- Ga2MoO10Se2 (Pnma, No. 62): DFT-r2SCAN minimum selenium–oxygen bond distance d_min 1.69 angstrom, minimum molybdenum–oxygen bond distance d_min 1.70 angstrom, minimum gallium–oxygen bond distance d_min 1.93 angstrom